formula  space group  system  functional  D(E) averaged from about 0.4 eV below to about 0.4 eV above E_F [states/eV per atom]  spin polarization around the Fermi energy [%]  total spin magnetic moment of the cell [μB]  maximum local spin moment [μB]
FeCoPdNi  Pmmm  Cu substituting for Co, 25% Cu  r²SCAN  0.493  -49.07  22.44  3.337